Computed values

* regular Si-Si bond with added H near the interface of Si4O5N2 on Si(001), 1.0 Å into the Si from interface 1: DFT-HSE06 (remark: one site in one model; shallow levels aren't counted; the passivant doesn't stay bonded at the defect; the defect moves or rebonds away from this site) stable charge with the Fermi level at the VBM of Si 1 e, stable charge with the Fermi level at the CBM of Si 0.00 e
* SiO2 on Si(001), Si dangling bond (backed by three Si, a model of the Pb1 centre) with added O near the interface, 0.7 Å into the Si from interface 2: DFT-r2SCAN (remark: one site in one model; shallow levels aren't counted; a lower structure may be missing; the passivant also bonds to other atoms; the defect moves or rebonds away from this site; a nearby site is lower) stable charge with the Fermi level at the VBM of Si 0.00 e, stable charge with the Fermi level at the CBM of Si -1 e
* Si DB with three Si nearest neighbours near the interface of Si(001)/SiO2/Al2O3, 0.7 Å into the Si from interface 4, the lower (001) face of Si against SiO2: DFT-r2SCAN (remark: one site in one model; shallow levels aren't counted) stable charge with the Fermi level at the VBM of Si 0.00 e, stable charge with the Fermi level at the CBM of Si -1 e
* a Si dangling bond (backed by three Si) near the interface of La-doped HfO2/SiO2 on Si(001), 0.7 Å into the Si from interface 1, the upper (001) face of Si against SiO2: HISS (remark: one site in one model; shallow levels aren't counted) stable charge with the Fermi level at the VBM of Si 1 e, stable charge with the Fermi level at the CBM of Si -1 e
* missing O atom near the interface of an Al2O3 film on Si(001), 1.4 Å into the amorphous Al2O3 from interface 1, the upper (001) face of Si against Al2O3, at a site bonded to 2 Al + 1 Si: TASK (remark: one site in one model; shallow levels aren't counted; a nearby site is lower; a lower state of another sort isn't counted) stable charge with the Fermi level at the VBM of Si 1 e, stable charge with the Fermi level at the CBM of Si 0.00 e
* interstitial H near the interface of Si3N4 on Si(001), 0.5 Å into the Si from interface 1, bonded to 1 N at charge +1, bonded to 1 Si at charge -1: DFT-HSE06 (remark: one site in one model; shallow levels aren't counted; its depth differs with its charge) stable charge with the Fermi level at the VBM of Si 1 e, stable charge with the Fermi level at the CBM of Si -1 e
* interstitial H near the interfaces of Hf0.5Zr0.5O2 over SiO2 on Si(001), 2.8 Å into the amorphous SiO2 from interface 3, the second interface of SiO2 with Hf0.5Zr0.5O2, bonded to 1 O at charge +1, bonded to 1 Si at charge -1: HISS (remark: one site in one model; shallow levels aren't counted; includes a wider rearrangement of the stack) stable charge with the Fermi level at the VBM of Si 1 e, stable charge with the Fermi level at the CBM of Si -1 e
* Si2N2O on Si(001), Si dangling bond (backed by three Si, a centre of the Pb family) near the interface, 0.9 Å into the Si from interface 1: TASK (remark: one site in one model; shallow levels aren't counted) stable charge with the Fermi level at the VBM of Si 0.00 e, stable charge with the Fermi level at the CBM of Si -1 e